Cu2Al2SeTe3 in No. 8 by N12 -> computed electronic band gap 0.32 eV
NbRh (010) in No. 11, film 6.8 angstroms in thickness by HSE03 -> computed electronic band gap 0.00 eV; vs lab value: bulk NbRh (L1_0, P4/mmm): band gap = 0 eV (a metal, no gap)